First-principles data

free-standing ZrO<sub>2</sub> slab (parent phase: antipolar orthorhombic Pbca, orientation: (211), cation layers: 5), indexed on a 10.1 × 5.3 × 5.1 Å cell, with 3 HF taken up on each face per 91 Å² cell
functional: r²SCAN+rVV10
remark: not checked against measurements
cation layer 1 effective coordination number (layers numbered from the surface, mean of top and bottom): 6.4
cation layer 2 effective coordination number (layers numbered from the surface, mean of top and bottom): 6.8
cation layer 3 effective coordination number (layers numbered from the surface, mean of top and bottom): 6.8